HSE06 on r2SCAN+rVV10 geometries run on P-3m1 HfS2 doped with 1.7×10^21 cm^-3 Re on Hf sites (11.1% substitution), layered bulk, periodic dopants (q = 0), undoped r2SCAN+rVV10 cell, w/o SOC (remark: not checked against measurements) finished: band centre of the majority-spin Re d states in the conduction band above the VBM = 3.70 eV, lower edge of the majority-spin Re d band in the conduction band relative to the VBM = 3.70 eV, upper band edge of the majority-channel Re d states in the conduction band relative to the VBM = 3.70 eV, filling of the majority-spin Re d level in the conduction band = 0.0 %, Re-projected weight of the spin-majority Re d states in the conduction band = 34 %